DFT results

formula & space group & system & theory & result \\
\hline
Sc4AuAg2Cd & R-3m & +2% uniaxial strain along [0001] & r2SCAN & mean strain normal to the load axis -0.481 % \\
Ti6AgSe8 & R-3 & - & r2SCAN & density of states within about 0.4 eV of the Fermi energy 0.811 states/eV per atom; VRH shear modulus G 9.11 GPa; aggregate Young's modulus Y (VRH) 25.89 GPa; single-crystal elastic constant C11 66.05 GPa; single-crystal elastic constant C12 38.80 GPa; single-crystal elastic constant C13 48.39 GPa \\